Simulation summary

* diamond cubic Si in Fd-3m, Sn on Si's site next to interstitial O: HSE06 (remark: shallow levels aren't counted) stable charge state for all Fermi levels in the gap 0 e
* zinc-blende InP in F-43m, C on P's site next to Sn on In's site: HSE06 (remark: shallow levels aren't counted) stable charge state for all Fermi levels in the gap 0 e